DFT results

an amorphous SiO2/HfO2 stack with an oxide layer whose cations are 75% beryllium and 25% molybdenum was studied in r2SCAN (remark: a learned potential made the glass), where its threshold shift equals -0.009 V, its added thickness equals 1.96 Å and its energy per cation from its crystalline oxide equals 0.402 eV. the Ti-Al-Sn compound Ti6AlSn (No. 187) was studied in r2SCAN, where its volume equals 17 Å³/atom. monolayer ZrS2 on Bi(0001) was studied in r²SCAN+rVV10 with HSE06 band edges (remark: this method failed a lab check: a barrier's change between two contacts, against spectra), where its electron barrier equals 0.247 eV and its hole barrier equals 1.74 eV. Al on Si(001) was studied in r²SCAN with HSE06 band edges (remark: this method failed a lab check: a barrier's change between two contacts on one III–V crystal; this method failed a lab check: a barrier's change between two nitrides or other such compounds on Si or Ge), where its electron barrier equals 0.567 eV and its hole barrier equals 0.552 eV. When Al on Si is measured, the Schottky barrier for electrons is 0.72 eV (typical value, n-type) and the Schottky barrier for holes is 0.6 eV (p-type).